Calculated properties

Calculations on TmCuW2O8 (space group P2/c) with HSE06, on the structure from r2SCAN, of the electrons alone, at long wavelengths yield a n$_{HSE06}$ of 2.262 and a birefringence Δn calculated with HSE06 of 0.276.